* In2LaPd8 in P-1, (010) facet, 6.2 Å film: DFT (PBEsol) (remark: doubtful) density of states within about 0.2 eV of the Fermi level 0.397 states/eV per atom
* As2B5PSb2 in Imm2: PET-OMat-S (machine-learned potential) volume 15.2 Å³/atom
* Al2Au3NiZr2 in P3m1, C(i)⁰, 32-atom cell, from the pure elements: DFT (PBEsol) defect formation energy 0.70 eV
* AgAlY in P3m1, Mg(Ag), 1 in 18: AM05 density of states within about 0.4 eV of the Fermi level 0.630 states/eV per atom
* Sc4HfRu in P4/mmm, (110) surface, 6.8 Å film: MS-B86bl (remark: doubtful: it includes the strain energy of another functional's geometry) surface energy 1.45 J/m2
* HgP2 in Pna21: DFT-LDA computed smallest direct gap 1.222 eV
* CrIn2MnO6 in P1, S(O) (site 4 of 6), 1 in 18: MS-PBEl net spin moment of the cell 21 μB, largest spin moment on one atom 3.751 μB
* AsGa7P6 in Cm, As(P)⁰ (site 6 of 6), 28-atom cell, from the pure elements: PET-OMat-S+D3(BJ) (machine-learned potential) defect formation energy 0.28 eV
* CuInW2O8 in P2, N substituting for O (site 3 of 4), 1 in 16: r2SCAN meta-GGA lattice constant a 4.776 Å, lattice constant b 5.826 Å, lattice constant c 4.993 Å, mean distance from the doped site to its nearest neighbour 1.769 Å, change in volume per atom -0.344 %
* Cs2Pd3S4 in Fmmm, (110) facet, 5.4 Å film: DFT (PBEsol) surface energy 0.71 J/m2
* Mo3S2Se3Te in Cm, sheet, 1 layer: HISS (remark: doubtful) electron affinity 3.58 eV
* TaMoN in P4/nmm, (101) surface, 5.7 Å film: r2SCAN+SOC work function 4.55 eV